Simulation summary

When the divacancy (Va_Ge–Va_Ge) in Ge-I (at the measured lattice, charge -1, spin 1/2, about Cs symmetry, nucleus: Ge with 4 Ge at 2.45 to 2.50 Å, 2.5 Å from the atom with the most spin, mean of 2 alike, the lower in isotropic coupling's size of 2 such) is calculated with DD-PBE0 on HSE06 geometries (remark: this charge is never the stable one; may be spin-contaminated), the net spin on the atom (in its Voronoi cell) is 0.016 electrons.

We ran hybrid DFT (HSE06) on W on Si's site in diamond cubic Si (Fd-3m) (charge 0, spin 1, about Td symmetry, nucleus: Si with 4 Si at 2.36 Å, 4.53 Å from the atom with the most spin, mean of 12 alike) and found that its net spin on the atom (in its Voronoi cell) is 0.002 electrons.

When F on C's site next to a vacancy of C in 4H-SiC (P63mc) (4H polytype, charge 0, spin 1/2, on the quasi-cubic site of C and the quasi-cubic site of C, about C1 symmetry, nucleus: Si with 4 C at 1.88 to 1.92 Å, 3.11 Å from the atom with the most spin) is calculated with hybrid DFT (HSE06), the net spin on the atom (in its Voronoi cell) is 0.014 electrons, the net s spin on the atom (in its PAW sphere) is 0.006 electrons and the net p spin on the atom (in its PAW sphere) is 0.004 electrons.

We ran r2SCAN on HSE06 geometries on the complex formed by N on the O site and H in an interstitial position (N_O–Hᵢ) in hafnon (HfSiO₄) (charge +1, spin 1/2, about C1 symmetry, nucleus: O with 1 Si at 1.64 Å and 2 Hf at 2.12 to 2.31 Å, 2.77 Å from the atom with the most spin) (remark: this charge is never the stable one) and found that its net spin on the atom (in its Voronoi cell) is 0.030 electrons.